Compound	Space group	System	Theory	Cell volume per atom [Å³/atom]
FeTe2Zr6	P-62m, hexagonal	biaxially strained by -1.5% in the (0001) plane	PET-OMat-S (machine-learned potential)	21.1